Computed values

crystal  case  functional  remark  lg(r/s⁻¹) per free surface site at 25 °C, starting from the gas at a pressure of 1 Torr  lg(r/s⁻¹) per free surface site at 250 °C, starting from the gas at a pressure of 1 Torr  lg(r/s⁻¹) per free surface site at 600 °C, starting from the gas at a pressure of 1 Torr  log10 k (k in s⁻¹) at 25 °C, starting from the adsorbed state  log10 k (k in s⁻¹) at 250 °C, starting from the adsorbed state  log10 k (k in s⁻¹) at 600 °C, starting from the adsorbed state
OH-covered SiO2 (101) surface (α-cristobalite model) with 4.9 (Si-O)3Si-OH groups per nm²  etch step (*CH2)2(*O)SiF + H2O(g) → (*CH2)(*O)SiF(OH) + *CH3 (H2O breaking the Si-C back bond; CH2 in place of two of the site's O neighbours), 1.63 nm^2 surface supercell  transition-state theory on r²SCAN+rVV10  this method missed its lab check on barriers  -23.8  -12.9  -7.0  -22.3  -7.6  0.3
Si(100)-(2×1):Cl with one Cl on each dimer atom  etch step (*Si)2(*SiCl)Si• + BCl3(g) → (*Si)2(*SiCl)SiCl + BCl2(g) (the dangling bond taking Cl from BCl3), 1.18 nm^2 surface supercell  transition-state theory on r²SCAN+rVV10  this method missed its lab check on barriers; semilocal DFT tends to lower or remove radicals' barriers; the products lie above the transition state  -10.2  -4.8  -1.7  -3.9  3.2  7.0